Calculated properties

compound & space group & functional & n(La 5d) per atom summed over filled states & E$_{F}$-referenced center of mass of the occupied La 5d partial DOS [eV] & n(La 4f) per atom summed over filled states & E$_{F}$-referenced center of mass of the occupied La 4f partial DOS [eV] & n(As 4s) per atom summed over filled states & E$_{F}$-referenced center of mass of the occupied As 4s partial DOS [eV] \\
\hline
rhombohedral La$_{6}$AsO$_{12}$ & R$\bar{3}$, No. 148 & DFT-r2SCAN & 1.1 & -1.91 & 0.2 & -0.97 & 0.7 & -8.30 \\